With transition-state theory on ωB97M-V//r2SCAN+rVV10, we obtain for the reaction HfCl4 → HfCl3* + Cl* at a full inhibitor layer of benzoic acid (bound by PhCOOH + OH* → C7H5O2* + H2O; 5.0 per nm²), less one molecule per cell, on amorphous HfO$_{2}$ with 6.7×10¹⁴ OH/cm² (lateral cell area 1.19 nm², under 10 Pa of gas) (remark: not checked against measurements; from a constrained structure, not a true saddle; one patch of a glass that a learned potential made; the product can fall back, so it assumes a further step that takes 1 s; the top may be a constrained point on the way into the layer; with estimated vibrations) a log10 of the net turnover frequency in s⁻¹ at 150 °C, neglecting competing reactions of -1.0, a log10 of the net turnover frequency in s⁻¹ at 250 °C, neglecting competing reactions of -3.3 and a log10 of the net turnover frequency in s⁻¹ at 350 °C, neglecting competing reactions of -4.9.
With optB88-vdW//r2SCAN+rVV10, we obtain for the reaction Co(iPr-amd)2 → Co(iPr-amd)* + iPr-amd* (Co(iPr-amd)2 = bis(N,N'-diisopropylacetamidinato)cobalt) on bare Ru(0001) (1.57 nm² cell) (remark: not checked against measurements) a reaction energy to the adsorbed products relative to the separated reactants (annealed surface) of -4.19 eV.
With r2SCAN+rVV10, we obtain for the reaction [C3H5O]* + Ru(tmm)(CO)3 → [C3H5O]Ru(tmm)(CO)2* + CO (Ru(tmm)(CO)3 = tricarbonyl(trimethylenemethane)ruthenium) at a full inhibitor layer of acetone (bound by acetone → C3H5O* + ½ H2; 3.4 per nm²), less one molecule per cell, on clean (100) surface of TiN (in-plane cell area 1.78 nm²) (remark: not checked against measurements) an apparent activation energy relative to the separated reactants of 0.56 eV, an activation energy E$_{a}$ referenced to the adsorbed state of 1.46 eV, an E(adsorbed products) − E(separated reactants) of 0.12 eV and a reaction energy to the fully separated products, referenced to the separated reactants of 0.45 eV.
Calculations on the reaction O-H* + MoCl5 → O-MoCl4* + HCl at a full inhibitor layer of benzoic acid (bound by PhCOOH + OH* → C7H5O2* + H2O; 3.4 per nm²) on amorphous SiO$_{2}$ with 4.1×10¹⁴ OH/cm² (in-plane cell area 1.45 nm²) with r2SCAN+rVV10 (remark: not checked against measurements; one patch of a glass that a learned potential made; the slab has a lower form) yield an E(adsorbed products) − E(separated reactants) of 0.49 eV and a reaction energy to the fully separated products, referenced to the separated reactants of 0.89 eV.
Calculations on the reaction LaCp3 → C15H14La* + H* (by C-H scission; LaCp3 = tris(cyclopentadienyl)lanthanum) at a full inhibitor layer of (dimethylamino)trimethylsilane (bound by SiMe3(NMe2) → SiC5H14N* + ½ H2; 2.0 per nm²), less one molecule per cell, on clean W(110) (lateral cell area 1.48 nm², under 10 Pa of gas) with transition-state theory on r2SCAN+rVV10 (remark: not checked against measurements; a higher saddle may lie on the way; an unconfirmed saddle; with estimated vibrations) yield an E$_{a}$(from adsorbed state, 250 °C) in the Arrhenius rate law of 0.42 eV, a log10 of the pre-exponential factor for the reaction from the adsorbed state in s⁻¹ at 250 °C of 13.1, a base-10 logarithm of the unimolecular rate constant from the adsorbed state in s⁻¹ at 250 °C of 9.0, a log10(k_−1/s⁻¹) for the reverse step at 250 °C of -0.6 and a decadic logarithm of the reaction probability per incident molecule at 250 °C of 0.0.
Calculations on the reaction C4H7O2* + H2 → nPrCOOH + H* at a full inhibitor layer of butanoic acid (bound by nPrCOOH → C4H7O2* + ½ H2; 6.1 per nm²) on clean Cu(111) (lateral cell area 1.48 nm², under 10 Pa of gas) with transition-state theory on rev-vdW-DF2//r2SCAN+rVV10 (remark: r2SCAN+rVV10 missed its lab check on layers' densities and losses) yield an E$_{a}$(from adsorbed state, 250 °C) in the Arrhenius rate law of 0.53 eV, a base-10 logarithm of the unimolecular rate constant from the adsorbed state in s⁻¹ at 250 °C of 7.8, a log10(k_−1/s⁻¹) for the reverse step at 250 °C of 7.2 and a decadic logarithm of the reaction probability per incident molecule at 250 °C of -8.3.